Calculated properties

DFT-r2SCAN predicts that Lu15ScO24 in C2 has a bulk modulus K of 164 GPa.
r2SCAN+rVV10 predicts that Rb3SbS3 in P213 has a bulk modulus K of 17 GPa.
DFT-r2SCAN predicts that NdPt in Cmcm has a bulk modulus K of 100 GPa.
DFT-r2SCAN predicts that TlCu4S3 in P4/mmm has a bulk modulus K of 56 GPa.